formula; case; theory; remark; result
amorphous In-Ga-Zn oxide (In:Ga:Zn = 1:3:6); "O atom (bonded to 4 Zn; 3.63 Å from the defect) at an O vacancy with one H 3.7 Å away (charge -1; as H on metal; the missing O was bonded to 1 Ga and 3 Zn; the metals nearest to the vacant site are Ga at 1.3 Å, Ga at 1.7 Å, Zn at 2.3 Å, Zn at 3.3 Å and Zn at 3.4 Å)"; DFT-r2SCAN; "such values missed their lab check; a learned potential made the glass; metals trap two of the electrons, and in HSE06 such forms are almost never as stable as charge +1"; "quadrupole coupling C_Q of ¹⁷O 2.28 MHz; field-gradient asymmetry η 0.09"
amorphous In-Ga-Zn oxide (In:Ga:Zn = 1:4:1); "O atom (bonded to 3 Ga and 1 Zn; to 2 Ga and 1 Zn without the defect; 2.47 Å from the defect) at interstitial H (charge -1; as H on metal; nearest metals Ga at 1.7 Å, Zn at 1.9 Å, Zn at 2.6 Å, Ga at 3.1 Å and Ga at 3.3 Å)"; DFT-r2SCAN; "such values missed their lab check; a learned potential made the glass; usually not the lowest form at this charge"; "quadrupole coupling C_Q of ¹⁷O 3.20 MHz; field-gradient asymmetry η 0.64"
non-crystalline In-Ga oxide of metal composition In:Ga = 3:1; "O atom (bonded to 2 In and 1 Ga; 2.61 Å from the defect) at an O vacancy (charge +2; the missing O was bonded to 2 In and 2 Ga; nearest metals Ga at 2.3 Å, In at 2.3 Å, Ga at 2.4 Å, In at 2.6 Å and Ga at 3.4 Å)"; LAK on r²SCAN geometries; "such values missed their lab check; a learned potential made the glass; includes a lasting rearrangement of the glass"; quadrupole coupling C_Q of ¹⁷O 5.79 MHz
amorphous In-Ga-Zn-O (In:Ga:Zn = 1:1:2); O atom (bonded to 2 Ga and 1 Zn at 1.87 to 1.94 Å), quenched structure 7, no defects; r²SCAN with semicore states; "such values missed their lab check; a learned potential made the glass"; quadrupole coupling C_Q of ¹⁷O 5.00 MHz
amorphous In-Ga-Zn-O (In:Ga:Zn = 2:3:1); O atom (bonded to 3 Ga at 1.86 to 1.93 Å), quenched structure 7, no defects; r²SCAN with semicore states; "such values missed their lab check; a learned potential made the glass"; quadrupole coupling C_Q of ¹⁷O 4.91 MHz
amorphous In-Ga-Zn-O (In:Ga:Zn = 5:1:6); "O atom (bonded to 1 Ga and 3 Zn; 2.75 Å from the defect) at interstitial H (charge -1; as H on metal; nearest metals In at 1.8 Å, Ga at 2.2 Å, Zn at 2.6 Å, Zn at 2.7 Å and Ga at 2.9 Å)"; HSE06 on r²SCAN geometries; "such values missed their lab check; a learned potential made the glass; usually not the lowest form at this charge"; quadrupole coupling C_Q of ¹⁷O -2.39 MHz
amorphous Ga-Zn oxide (Ga:Zn = 1:1); "O atom (bonded to 2 Ga and 2 Zn; 3.72 Å from the defect) at interstitial H (charge +1; as a hydroxyl; nearest metals Ga at 2.4 Å, Zn at 2.4 Å, Ga at 3.0 Å, Zn at 3.1 Å and Zn at 3.5 Å)"; DFT-r2SCAN; "such values missed their lab check; a learned potential made the glass; the sign means little, as η is near 1"; "quadrupole coupling C_Q of ¹⁷O -3.34 MHz; field-gradient asymmetry η 0.90"
amorphous In-Ga-Zn-O (In:Ga:Zn = 3:2:1); "O atom (bonded to 4 In; 3.02 Å from the defect) at an O vacancy holding one H (charge +1; as H on metal; the missing O was bonded to 2 In and 1 Ga; nearest metals Ga at 1.8 Å, In at 2.2 Å, In at 2.3 Å, In at 3.6 Å and Ga at 3.7 Å)"; DFT-r2SCAN; "such values missed their lab check; a learned potential made the glass"; "quadrupole coupling C_Q of ¹⁷O 1.32 MHz; field-gradient asymmetry η 0.84"
non-crystalline In-Zn oxide of metal composition In:Zn = 5:1; "O atom (bonded to 4 In; 3.11 Å from the defect) at interstitial H (charge +1; as a hydroxyl; nearest metals In at 2.6 Å, In at 2.6 Å, In at 2.6 Å, In at 2.8 Å and Zn at 2.8 Å)"; DFT-r2SCAN; "such values missed their lab check; a learned potential made the glass; includes a lasting rearrangement of the glass"; "quadrupole coupling C_Q of ¹⁷O 2.84 MHz; field-gradient asymmetry η 0.20"
amorphous In-Ga-Zn-O (In:Ga:Zn = 3:1:2); "O atom (bonded to 3 In and 1 Zn; 3.17 Å from the defect) at an O vacancy with one H 4.4 Å away (charge -1; as H on metal; the missing O was bonded to 3 In; the metals nearest to the vacant site are In at 1.5 Å, In at 2.2 Å, Ga at 2.5 Å, In at 2.7 Å and In at 3.5 Å)"; HSE06 on r²SCAN geometries; "such values missed their lab check; a learned potential made the glass; it may ionize in a larger cell; metals trap two of the electrons, and in HSE06 such forms are almost never as stable as charge +1; includes a lasting rearrangement of the glass"; quadrupole coupling C_Q of ¹⁷O -1.99 MHz
non-crystalline Ga-Zn oxide of metal composition Ga:Zn = 1:2; O atom (bonded to 1 Ga and 3 Zn at 1.88 to 2.05 Å), quenched structure 4, no defects; LAK on r²SCAN geometries; "such values missed their lab check; a learned potential made the glass"; quadrupole coupling C_Q of ¹⁷O 1.72 MHz
amorphous Ga-Zn oxide (Ga:Zn = 1:5); "O atom (bonded to 1 Ga and 3 Zn; 3.78 Å from the defect) at interstitial H (charge +1; as a hydroxyl; nearest metals Zn at 2.4 Å, Zn at 2.6 Å, Zn at 3.1 Å, Ga at 3.1 Å and Zn at 3.1 Å)"; LAK on r²SCAN geometries; "such values missed their lab check; a learned potential made the glass"; quadrupole coupling C_Q of ¹⁷O -3.04 MHz
non-crystalline In-Ga oxide of metal composition In:Ga = 2:1; "O atom (bonded to 2 In and 1 Ga; 1.54 Å from the defect) at interstitial H (charge +1; as a hydroxyl; nearest metals In at 2.5 Å, In at 2.6 Å, In at 2.8 Å, Ga at 2.8 Å and In at 3.1 Å)"; LAK on r²SCAN geometries; "such values missed their lab check; a learned potential made the glass; the sign means little, as η is near 1"; quadrupole coupling C_Q of ¹⁷O 2.09 MHz
amorphous In-Ga oxide (In:Ga = 1:5); "O atom (bonded to 1 In and 2 Ga; 3.69 Å from the defect) at an O vacancy holding two H (charge +2; as one H on metal and a hydroxyl; the missing O was bonded to 3 Ga; nearest metals Ga at 1.9 Å, Ga at 1.9 Å, Ga at 3.1 Å, Ga at 3.8 Å and Ga at 3.9 Å)"; DFT-r2SCAN; "such values missed their lab check; a learned potential made the glass"; "quadrupole coupling C_Q of ¹⁷O 6.38 MHz; field-gradient asymmetry η 0.58"
amorphous In-Ga oxide (In:Ga = 1:2); "O atom (bonded to 2 In and 2 Ga; to 1 In and 2 Ga without the defect; 3.64 Å from the defect) at an O vacancy holding one H (charge -1; as H on metal; the missing O was bonded to 2 In and 1 Ga; nearest metals In at 1.6 Å, Ga at 1.8 Å, In at 2.5 Å, Ga at 3.1 Å and Ga at 3.3 Å)"; HSE06 on r²SCAN geometries; "such values missed their lab check; a learned potential made the glass; metals trap two of the electrons, and in HSE06 such forms are almost never as stable as charge +1"; quadrupole coupling C_Q of ¹⁷O -3.46 MHz
non-crystalline In-Zn oxide of metal composition In:Zn = 1:5; O atom (bonded to 2 In and 2 Zn at 1.97 to 2.31 Å), quenched structure 3, no defects; LAK on r²SCAN geometries; "such values missed their lab check; a learned potential made the glass"; quadrupole coupling C_Q of ¹⁷O 2.87 MHz
non-crystalline Ga-Zn oxide of metal composition Ga:Zn = 5:1; "O atom (bonded to 2 Ga; 3.81 Å from the defect) at an O vacancy (charge +2; the missing O was bonded to 3 Ga; nearest metals Ga at 1.6 Å, Ga at 2.2 Å, Ga at 2.6 Å, Ga at 3.3 Å and Ga at 3.4 Å)"; LAK on r²SCAN geometries; "such values missed their lab check; a learned potential made the glass; includes a lasting rearrangement of the glass"; quadrupole coupling C_Q of ¹⁷O 4.63 MHz
amorphous In-Ga-Zn oxide (In:Ga:Zn = 2:1:3); "O atom (bonded to 3 In and 1 Ga; 3.48 Å from the defect) at an O vacancy (charge 0; the missing O was bonded to 2 In and 1 Zn; nearest metals In at 2.0 Å, Zn at 2.3 Å, In at 2.6 Å, Zn at 2.6 Å and In at 3.0 Å)"; DFT-r2SCAN; "such values missed their lab check; a learned potential made the glass; it may ionize in a larger cell"; "quadrupole coupling C_Q of ¹⁷O 2.07 MHz; field-gradient asymmetry η 0.85"
amorphous In-Ga-Zn-O (In:Ga:Zn = 1:3:2); "O atom (bonded to 1 In, 1 Ga and 1 Zn; 3.74 Å from the defect) at interstitial H (charge -1; as H on metal; nearest metals Ga at 1.8 Å, In at 1.9 Å, Ga at 3.1 Å, Ga at 3.3 Å and Ga at 3.3 Å)"; LAK on r²SCAN geometries; "such values missed their lab check; a learned potential made the glass; usually not the lowest form at this charge; includes a lasting rearrangement of the glass"; quadrupole coupling C_Q of ¹⁷O -5.03 MHz
amorphous In-Ga-Zn-O (In:Ga:Zn = 4:1:1); "O atom (bonded to 4 In; 3.29 Å from the defect) at interstitial H (charge -1; as a hydroxyl; nearest metals In at 2.6 Å, In at 2.7 Å, In at 2.7 Å, In at 3.0 Å and In at 3.1 Å)"; HSE06 on r²SCAN geometries; "such values missed their lab check; a learned potential made the glass; it may ionize in a larger cell; metals trap two of the electrons, and in HSE06 such forms are almost never as stable as charge +1; the sign means little, as η is near 1"; quadrupole coupling C_Q of ¹⁷O 2.51 MHz
non-crystalline Ga-Zn oxide of metal composition Ga:Zn = 2:1; "O atom (bonded to 3 Ga and 1 Zn; to 2 Ga and 2 Zn without the defect; 2.72 Å from the defect) at an O vacancy holding one H (charge +1; as H on metal; the missing O was bonded to 2 Ga and 2 Zn; nearest metals Ga at 2.2 Å, Zn at 2.4 Å, Ga at 2.4 Å, Zn at 2.6 Å and Ga at 3.5 Å)"; LAK on r²SCAN geometries; "such values missed their lab check; a learned potential made the glass"; quadrupole coupling C_Q of ¹⁷O -3.21 MHz
non-crystalline In-Ga oxide of metal composition In:Ga = 1:1; O atom (bonded to 3 In at 2.02 to 2.09 Å), quenched structure 6, no defects; LAK on r²SCAN geometries; "such values missed their lab check; a learned potential made the glass"; quadrupole coupling C_Q of ¹⁷O 4.10 MHz
amorphous In2O3 (a-In2O3); "O atom (bonded to 3 In; 3.49 Å from the defect) at interstitial H (charge -1; as a hydroxyl; nearest metals In at 2.7 Å, In at 2.8 Å, In at 2.9 Å, In at 3.2 Å and In at 3.7 Å)"; LAK on r²SCAN geometries; "such values missed their lab check; a learned potential made the glass; metals trap two of the electrons, and in HSE06 such forms are almost never as stable as charge +1"; quadrupole coupling C_Q of ¹⁷O 4.50 MHz
non-crystalline In-Zn oxide of metal composition In:Zn = 2:1; "O atom (bonded to 3 In and 1 Zn; 3.95 Å from the defect) at interstitial H (charge +1; as a hydroxyl; nearest metals Zn at 2.3 Å, In at 2.6 Å, In at 2.7 Å, In at 2.7 Å and In at 2.8 Å)"; DFT-r2SCAN; "such values missed their lab check; a learned potential made the glass; the structure isn't a minimum in HSE06"; "quadrupole coupling C_Q of ¹⁷O 2.72 MHz; field-gradient asymmetry η 0.33"
amorphous In-Ga-Zn-O (In:Ga:Zn = 5:1:3); "O atom (bonded to 2 In and 2 Zn; 2.39 Å from the defect) at interstitial H (charge -1; as a hydroxyl; nearest metals In at 2.5 Å, In at 2.5 Å, Zn at 2.5 Å, In at 2.6 Å and In at 2.7 Å)"; HSE06 on r²SCAN geometries; "such values missed their lab check; a learned potential made the glass; it may ionize in a larger cell; metals trap two of the electrons, and in HSE06 such forms are almost never as stable as charge +1; includes a lasting rearrangement of the glass"; quadrupole coupling C_Q of ¹⁷O -2.76 MHz
amorphous In-Ga-Zn-O (In:Ga:Zn = 10:1:1); "O atom (neighbours Zn at 1.92 Å (which has 4 O), In at 2.05 Å (5 O), In at 2.15 Å (6 O); 3.11 Å from the defect) at an O vacancy holding two H (charge 0; as two H on metals; the missing O was bonded to 2 Ga and 1 Zn; nearest metals Ga at 1.6 Å, Ga at 2.1 Å, Zn at 2.1 Å, Ga at 3.2 Å and In at 3.5 Å)"; HSE06 on r²SCAN geometries; "such values missed their lab check; a learned potential made the glass; includes a lasting rearrangement of the glass; the sign means little, as η is near 1"; "quadrupole coupling C_Q of ¹⁷O -5.01 MHz; field-gradient asymmetry η 0.92"
amorphous In-Ga-Zn-O (In:Ga:Zn = 1:2:1); "O atom (bonded to 1 In, 1 Ga and 1 Zn; to 1 In, 2 Ga and 1 Zn without the defect; 3.39 Å from the defect) at interstitial H (charge -1; as H on metal; nearest metals Ga at 1.5 Å, Zn at 2.3 Å, Ga at 3.1 Å, Ga at 3.2 Å and Ga at 3.2 Å)"; LAK on r²SCAN geometries; "such values missed their lab check; a learned potential made the glass; usually not the lowest form at this charge"; quadrupole coupling C_Q of ¹⁷O 4.55 MHz
amorphous In-Zn oxide (In:Zn = 1:1); "O atom (bonded to 1 In and 2 Zn; 2.95 Å from the defect) at interstitial H (charge -1; as H on metal; nearest metals Zn at 1.6 Å, In at 2.0 Å, Zn at 2.4 Å, Zn at 2.7 Å and Zn at 3.1 Å)"; LAK on r²SCAN geometries; "such values missed their lab check; a learned potential made the glass; usually not the lowest form at this charge; includes a lasting rearrangement of the glass"; quadrupole coupling C_Q of ¹⁷O -4.04 MHz
InGaZnO4 quenched into the amorphous state at 3 K ps⁻¹; O atom (bonded to 2 In and 2 Zn at 1.88 to 2.43 Å), quenched structure 6, no defects; LAK on r²SCAN geometries; "such values missed their lab check; a learned potential made the glass"; quadrupole coupling C_Q of ¹⁷O 3.97 MHz